r2SCAN+rVV10 predicts that C2 BaTi2O5(10-1) deposited on Fd-3m Ge(110) has a work of separation of 0.97 J/m², a shortest distance across of 1.87 Å and an interface dipole of -0.39 eV.

r2SCAN+rVV10 predicts that Im-3m W(110) on P63/mmc Zr2N2S(0001) (remark: this method failed a lab check: work of separation) has a work of separation of 3.20 J/m².

r2SCAN+rVV10 gives Cmcm SnSe(010) deposited on R-3m RbNdSe2(10-11) a work of separation of 0.30 J/m², a shortest distance across of 3.06 Å and an interface dipole of 1.25 eV.

r2SCAN+rVV10 predicts that Fm-3m TaC(100) deposited on I41/amd ScVO4(110) (remark: this method failed a lab check: work of separation) has a work of separation of 1.30 J/m².

r2SCAN+rVV10 predicts that Fm-3m PbTe(100) deposited on Pna21 CdP2(010) has a work of separation of 0.50 J/m², a shortest distance across of 2.79 Å and an interface dipole of 0.22 eV.

r2SCAN+rVV10 gives P4/nmm BaHBr(101) on R-3m RbLuO2(0001) a work of separation of 0.13 J/m², a shortest distance across of 3.53 Å and an interface dipole of 0.92 eV.

r2SCAN+rVV10 predicts that Pm-3n Mo3Si(100) deposited on Fm-3m CaTe(100) (remark: this method failed a lab check: work of separation) has a work of separation of 1.19 J/m².

r2SCAN+rVV10 predicts that Pnma MoO3(100) deposited on Pm-3m SrTiO3(110) has a work of separation of 0.33 J/m², a shortest distance across of 2.71 Å and an interface dipole of 0.21 eV.

r2SCAN+rVV10 predicts that I-42d AgAlS2(101) on Amm2 BaTiO3(010) has a work of separation of 1.16 J/m², a shortest distance across of 1.78 Å and an interface dipole of 2.56 eV.

r2SCAN+rVV10 gives Pnma IrGe(101) on Im-3m V(111) a work of separation of 5.17 J/m², a shortest distance across of 2.36 Å and a contact potential of 1.07 eV.

r2SCAN+rVV10 predicts that P31c Ge3N4(10-10) on R3m MoS2(0001) has a work of separation of 0.55 J/m², a shortest distance across of 2.42 Å and an interface dipole of 0.84 eV.

r2SCAN+rVV10 predicts that Ag(001) on TiSi2(111) (C54 structure) has a work of separation of 1.82 J/m², a work of adhesion (at most twice the metal's surface energy) of 1.82 J/m², a contact angle of 66 degrees and a spacing of 1.77 Å.